GLLB-SC predicts that InP (indium(III) phosphide) (1.5 GPa) has a CBM effective mass of 0.09 mₑ. Experimentally, InP (cubic, F-43m) at ambient pressure has an electron mass of 0.08 m_e.